## Mg3PbS4 (Pm-3m)
PET-OMAD-S (machine-learned potential) results
formation energy: -1.1 eV/atom

## LaLuV2O8 (I-4m2)
DFT-LDA results
formation energy: -3.3 eV/atom

## HfMo3N4 (P-6m2)
DFT (PBEsol) results
formation energy: -0.7 eV/atom

## tetragonal thallium indium diselenide (I4/mcm)
r2SCAN meta-GGA results
formation energy: -0.7 eV/atom

## Ni3CdP (Pm-3m)
MACE-MPA-0 (machine-learned potential) results
formation energy: -0.1 eV/atom

## TlYSe2 (I4/mcm)
DFT (PBEsol) results
formation energy: -1.1 eV/atom

## ScGaAlN3 (P3m1)
DFT (PBEsol) results
formation energy: -1.2 eV/atom

## zircon-type ScPO4 (I41/amd)
AM05 results
formation energy: -3.0 eV/atom

## ZrVC2 (P4/mmm)
DFT-LDA results
formation energy: -0.5 eV/atom

## Hf2TiB6 (R-3m)
DFT (PBEsol) results
formation energy: -1.1 eV/atom

## C15 CaPd2 (Fd-3m)
r2SCAN meta-GGA results
formation energy: -0.7 eV/atom

## CuAuSn (I4/mmm)
r²SCAN+rVV10 results
remark: doubtful: it includes the strain energy of another functional's geometry
formation energy: -0.1 eV/atom